{"compound": "LiAg2Al3O6", "space_group": "C2/m", "method": "GGA-PBEsol", "lowest optical phonon at the zone centre (negative if imaginary) [cm⁻¹]": 105.1, "mean electronic relative permittivity": 4.624, "long-wavelength refractive index (mean over directions)": 2.150}
{"compound": "AuMg₅ intermetallic", "space_group": "P6̄2m", "method": "LDA", "energy of formation [eV per atom]": -0.25}